Simulation summary

r2SCAN run on CuZn9O10 [P1, No. 1] finished: bulk modulus = 147 GPa